DFT results

At the r2SCAN+U level, cubic Ca1 Cu3 Ga2 O12 Sb2 in Pn-3, No. 201 shows an EFG asymmetry (Ga) of 0.00, a magnitude of the Ga quadrupole coupling constant of 1.84 MHz, a highest Ga NQR frequency of 0.921 MHz, a Vzz(Sb) of -1.28 ×10²¹ V/m², an EFG asymmetry (Sb) of 0.00 and a magnitude of the Sb quadrupole coupling constant of 16.8 MHz. According to r2SCAN+rVV10, C22H38O6 in P1 has a me* of 5.10 m₀. At the r²SCAN level, tetragonal Co1 P1 Pt1 in P4/nmm, No. 129 shows a wavelength of the reflectance dip of 440 nm and a dip reflectivity R_dip of 38 %. According to r²SCAN, hexagonal K1 O4 Rb1 Rh2 in P-6m2, No. 187 has a valence-band separation Ev1 − Ev2 of 0.01 eV. According to r²SCAN, La2Ni3CuAs4 in P-4m2 has a real relative permittivity (n² − k²) at 633 nm of 5.9 and a dielectric loss factor ε″ at 633 nm wavelength of 15. At the r²SCAN level, Mg2PtSn in P63/mmc shows a calculated energy gap of 0.00 eV. At the r²SCAN level, Pa2TeCl8 in C2/m shows a bandgap (r2SCAN, SOC not included) of 1.32 eV. At the r2SCAN+U level, monoclinic Ga2 In1 Mo1 O6 in C2/c, No. 15 shows a hole mass 5° off the ab-plane normal of 1.5 m₀, a hole mass 5° off the a-axis of 7.6 m₀ and a b-axis hole mass mh,b of 9.6 m₀. At the r²SCAN level, Ag6ZnIn in R-3 shows a L* (CIELAB colour) of 91, a colour parameter a* of 1, a colour coordinate b* of 0.00 and a CIELAB chroma C* of 1. At the r²SCAN level, NbPdPt in Imm2 shows a formation energy per atom of -0.63 eV/atom. According to r²SCAN, ScZr6Zn in Amm2 has a first-neighbor distance r(Zr–Zn) of 2.94 Å, a dNN(Zr–Zr) of 2.98 Å and a first-neighbor distance r(Sc–Zr) of 3.05 Å. At the r²SCAN level, orthorhombic Ga1 Ho1 Pt1 in Pnma, No. 62 shows an average QTAIM charge of Ho of 1.66 e, an average QTAIM charge of Pt of -1.77 e and an average QTAIM charge of Ga of 0.11 e. According to r2SCAN+rVV10, rhombohedral Pt2 Sb1 Te1 in R3m, No. 160 has a real relative permittivity (n² − k²) at 633 nm of -13 and a dielectric loss factor ε″ at 633 nm wavelength of 19. At the r²SCAN level, monoclinic Hf2 Mg1 N6 Zr3 in C2/m, No. 12 shows a first-neighbor distance r(Mg–N) of 2.21 Å, a first-neighbor distance r(Hf–N) of 2.23 Å and a first-neighbor distance r(Zr–N) of 2.27 Å. At the r2SCAN+U level, monoclinic Ni1 O4 V1 in C2/m, No. 12 shows an average Bader volume per Ni atom of 7.5 Å^3, an average Bader volume per V atom of 6.7 Å^3 and an average Bader volume per O atom of 12.9 Å^3. According to r²SCAN, orthorhombic Ga9 Rh2 Sr3 in Immm, No. 71 has a spectral extent of optical hyperbolicity of 0.00 eV and a mean ε2 over 800–2500 nm (interband only, no Drude term) of 36.